Simulation summary

Compound & Symmetry & Method & Result \\
\hline
LiZn2GaSe4 & I-42m & r²SCAN & shortest Ga–Se bond length 2.41 angstrom; shortest Zn–Se bond length 2.46 angstrom; shortest Li–Se bond length 2.51 angstrom \\
orthorhombic ordered V₅Ge₁.₅Si₁.₅ & #42 & r²SCAN & electronic density of states at the Fermi level N(EF) 0.39 per eV per atom \\